DFT results

r2SCAN predicts that BaLaPt<sub>2</sub>Zn<sub>2</sub> (P-3m1, #164) has a formation enthalpy of -0.9 eV atom⁻¹.

r²SCAN+rVV10 gives Ce<sub>2</sub>SeCl<sub>2</sub> (R-3m, #166) a formation enthalpy of -2.3 eV atom⁻¹.

r²SCAN+U gives CuCoMnO<sub>4</sub> (P4<sub>1</sub>22, #91) a formation enthalpy of -1.4 eV atom⁻¹.

r2SCAN gives Pu<sub>7</sub>O<sub>12</sub> (R-3, #148) a formation enthalpy of -3.5 eV atom⁻¹.